First-principles data

bare W(110), reaction SiH(NMe2)3 → Si(NMe2)3* + H* (SiH(NMe2)3 = tris(dimethylamino)silane) at a full inhibitor layer of butanethiol (bound by BuSH → C4H9S* + ½ H2; 6.1 per nm²), less one molecule per cell,, 1.48 nm² cell; r2SCAN+rVV10 (remark: not checked against measurements; from a constrained structure, not a true saddle; the inhibitors move aside, over an unknown barrier; the reference layer relaxed to a lower form); transition-state energy relative to the separated reactants: 3.38 eV; barrier height measured from the adsorbed state: 3.91 eV
amorphous MoO3 with 4.1 OH per nm² (a model of molybdenum's native oxide), carrying the product of Ru(PhEt)(Et-chd) → Ru(PhEt)* + Et-chd, reaction Ru(PhEt)* + H2 → RuH(PhEt·H)*, 1.46 nm² cell; r2SCAN+rVV10 (remark: not checked against measurements; a lower path may exist; an approximate top, which may be no true saddle; one patch of a glass that a learned potential made; the precursor's own reaction is doubtful); transition-state energy relative to the separated reactants: 1.02 eV
amorphous Si3N4 with 4.3 NH2 and 4.3 NH per nm², reaction [C8H17O3P]H* + HfCl4 → [C8H17O3P]HfCl3* + HCl at a full inhibitor layer of octylphosphonic acid (bound by OctPO3H2 + NH2* → PC8H18O3* + NH3; 4.3 per nm²), 1.16 nm² cell; ωB97M-V//r2SCAN+rVV10 (remark: not checked against measurements; from a constrained structure, not a true saddle; its edge-sharing tetrahedra may be unusually reactive; one patch of a glass that a learned potential made; the slab has a lower form; the top may be a constrained point on the way into the layer); transition-state energy relative to the separated reactants: 0.71 eV
Cu (111), bare, reaction Ru(chd)(CO)3 → Ru(chd)(CO)2* + CO* (Ru(chd)(CO)3 = tricarbonyl(1,3-cyclohexadiene)ruthenium) at a full inhibitor layer of 3-hexyne (bound by hexyne → C6H9* + ½ H2; 2.7 per nm²), less one molecule per cell,, 1.48 nm² supercell; optB88-vdW//r2SCAN+rVV10 (remark: not checked against measurements; the inhibitors move aside, over an unknown barrier); transition-state energy relative to the separated reactants: -0.25 eV; barrier height measured from the adsorbed state: 0.74 eV; inhibitor-induced shift in transition-state energy (inhibited minus uninhibited surface, each at its best site): 0.24 eV; ΔE_rxn (separated reactants → adsorbed products): -0.90 eV
Mo (110), bare, reaction MoO2Cl2 → MoO2Cl* + Cl* at a full inhibitor layer of benzenethiol (bound by PhSH → C6H5S* + ½ H2; 2.0 per nm²), 1.54 nm² supercell; rev-vdW-DF2//r2SCAN+rVV10 (remark: not checked against measurements; the inhibitors move aside, over an unknown barrier); transition-state energy relative to the separated reactants: -1.58 eV; barrier height measured from the adsorbed state: 0.39 eV; ΔE_rxn (separated reactants → adsorbed products): -2.82 eV
amorphous SiO2 with 4.1 OH per nm², reaction [C4H12NSi]* + CoCp(CO)2 → [C4H12NSi]Co(C5H5)(CO)* + CO (CoCp(CO)2 = dicarbonyl(cyclopentadienyl)cobalt) at a full inhibitor layer of bis(dimethylamino)dimethylsilane (bound by SiMe2(NMe2)2 + H* → SiC4H12N* + C2H7N; 2.1 per nm²), 1.45 nm² cell; r2SCAN+rVV10 (remark: not checked against measurements; one patch of a glass that a learned potential made; the slab has a lower form); transition-state energy relative to the separated reactants: 1.43 eV; barrier height measured from the adsorbed state: 2.09 eV; ΔE_rxn (separated reactants → adsorbed products): 1.35 eV; overall reaction energy, separated reactants to separated products: 1.55 eV
amorphous HfO2 with 6.7 OH per nm², reaction [C6H4N3]* + HfCp(NMe2)3 → NMe2* + [C6H4N3]Hf(C5H5)(NMe2)2* (HfCp(NMe2)3 = (cyclopentadienyl)tris(dimethylamido)hafnium) at a full inhibitor layer of benzotriazole (bound by benzotriazole + OH* → C6H4N3* + H2O; 4.2 per nm²), 1.19 nm² cell; HSE06-D3(BJ)//r2SCAN+rVV10 (remark: not checked against measurements; a higher saddle may lie on the way; from a constrained structure, not a true saddle; one patch of a glass that a learned potential made); transition-state energy relative to the separated reactants: 2.13 eV; barrier height measured from the adsorbed state: 3.09 eV
Ru (0001), bare, reaction [C8H20NSi]* + Hf(NMe2)4 → NMe2* + [C8H20NSi]Hf(NMe2)3* (Hf(NMe2)4 = tetrakis(dimethylamido)hafnium) at a full inhibitor layer of butyl(dimethylamino)dimethylsilane (bound by SiMe2(nBu)(NMe2) → SiC8H20N* + ½ H2; 1.9 per nm²), less one molecule per cell,, 1.57 nm² supercell; r2SCAN+rVV10 (remark: not checked against measurements; from a constrained structure, not a true saddle); transition-state energy relative to the separated reactants: 0.39 eV; barrier height measured from the adsorbed state: 2.77 eV
hydroxylated wurtzite ZnO(0001), with 5.6 bridging OH per nm², reaction O-[C3H9Si]* + Hf(NMe2)4 → O-Hf(NMe2)3* + [C3H9Si]NMe2 (Hf(NMe2)4 = tetrakis(dimethylamido)hafnium) at a full inhibitor layer of (dimethylamino)trimethylsilane (bound by SiMe3(NMe2) + H* → SiC3H9* + C2H7N; 2.8 per nm²), less one molecule per cell,, 1.44 nm² cell; HSE06-D3(BJ)//r2SCAN+rVV10 (remark: not checked against measurements; an unconfirmed saddle; the polar slab has an unscreened field); transition-state energy relative to the separated reactants: -0.30 eV; barrier height measured from the adsorbed state: 1.55 eV
TiN(111) surface with 1 ML of NH at the lattice positions of the next N layer, reaction N-H* + MoOCl4 → N-MoCl4(OH)*, 0.93 nm² supercell; rev-vdW-DF2//r2SCAN+rVV10 (remark: r2SCAN+rVV10 missed its lab check on barriers); transition-state energy relative to the separated reactants: -0.82 eV
(0001) surface of wurtzite CoO bearing 5.7 bridging OH groups per square nanometre, representing cobalt native oxide, reaction Ru(tmm)(CO)3 → C7H5O3Ru* + H* (by C-H scission, and then H2O leaves to the gas; Ru(tmm)(CO)3 = tricarbonyl(trimethylenemethane)ruthenium) at a full inhibitor layer of ethanol (bound by EtOH + OH* → C2H5O* + H2O; 5.7 per nm²), less one molecule per cell,, 1.40 nm² supercell; r2SCAN+rVV10 (remark: not checked against measurements; from a constrained structure, not a true saddle; the inhibitors move aside, over an unknown barrier); transition-state energy relative to the separated reactants: 1.68 eV; barrier height measured from the adsorbed state: 2.10 eV; inhibitor-induced shift in transition-state energy (inhibited minus uninhibited surface, each at its best site): 1.45 eV
Co (0001), bare, reaction CoCp(CO)2 → Co(C5H5)(CO)* + CO* (CoCp(CO)2 = dicarbonyl(cyclopentadienyl)cobalt) at a full inhibitor layer of acetylacetone (enol) (bound by Hacac → C5H7O2* + ½ H2; 2.7 per nm²), 1.47 nm² supercell; rev-vdW-DF2//r2SCAN+rVV10 (remark: not checked against measurements; from a constrained structure, not a true saddle; the inhibitors move aside, over an unknown barrier; the top may be a constrained point on the way into the layer); transition-state energy relative to the separated reactants: 1.08 eV; inhibitor-induced shift in transition-state energy (inhibited minus uninhibited surface, each at its best site): 3.48 eV
disordered RuO2 layer on Ru(0001), with 3.8 OH per nm² (a model of ruthenium's native oxide), reaction Ru(EtCp)2 → C14H17Ru* + H* (by C-H scission, on the surface's metal atoms; Ru(EtCp)2 = bis(ethylcyclopentadienyl)ruthenium) at a full inhibitor layer of aniline (bound by aniline + OH* → C6H6N* + H2O; 3.8 per nm²), less one molecule per cell,, 1.57 nm² cell; r2SCAN+rVV10 (remark: not checked against measurements; its electronic state is in doubt; one patch of a glass that a learned potential made; other bonds change too; the inhibitors move aside, over an unknown barrier); transition-state energy relative to the separated reactants: -0.20 eV; barrier height measured from the adsorbed state: 1.08 eV; inhibitor-induced shift in transition-state energy (inhibited minus uninhibited surface, each at its best site): 0.22 eV; ΔE_rxn (separated reactants → adsorbed products): -0.73 eV
O-MoH(C5H5)2*-modified a-TiO2 (4.1 OH per square nanometre), the chemisorbed product of O-H* + MoCp2H2 → O-MoH(C5H5)2* + H2, reaction MoH(C5H5)2* + H2 → MoH2(C5H5)* + CpH, 1.46 nm² supercell; r2SCAN+rVV10 (remark: not checked against measurements; a lower path may exist; one patch of a glass that a learned potential made; the reference surface relaxed to a lower form; the surface rearranged as it relaxed); transition-state energy relative to the separated reactants: 1.56 eV
a-Al2O3 slab with 7.2 surface OH per nm², reaction O-H* + MoCl5 → O-MoCl4* + HCl at a full inhibitor layer of benzoic acid (bound by PhCOOH + OH* → C7H5O2* + H2O; 4.5 per nm²), 1.11 nm² supercell; optB88-vdW//r2SCAN+rVV10 (remark: not checked against measurements; from a constrained structure, not a true saddle; one patch of a glass that a learned potential made; the slab has a lower form); transition-state energy relative to the separated reactants: 4.14 eV; barrier height measured from the adsorbed state: 4.82 eV; inhibitor-induced shift in transition-state energy (inhibited minus uninhibited surface, each at its best site): 5.37 eV
H/Si0.5Ge0.5(100)-(2×1) (two H per dimer, one on each atom), reaction Ge-H* + MoOCl4 → Ge-Cl* + MoHOCl3, 1.22 nm² supercell; optB88-vdW//r2SCAN+rVV10 (remark: r2SCAN+rVV10 missed its lab check on barriers; one random arrangement of the alloy); transition-state energy relative to the separated reactants: -0.24 eV
a-InGaZnO4 slab with 6.9 surface OH per nm², reaction O-H* + Ru(EtCp)2 → O-Ru(EtCp)* + EtCpH (Ru(EtCp)2 = bis(ethylcyclopentadienyl)ruthenium) at a full inhibitor layer of aniline (bound by aniline + OH* → C6H6N* + H2O; 4.3 per nm²), 1.16 nm² supercell; HSE06-D3(BJ)//r2SCAN+rVV10 (remark: not checked against measurements; a higher saddle may lie on the way; one patch of a glass that a learned potential made; the slab has a lower form); transition-state energy relative to the separated reactants: 3.45 eV; barrier height measured from the adsorbed state: 4.26 eV; inhibitor-induced shift in transition-state energy (inhibited minus uninhibited surface, each at its best site): 2.73 eV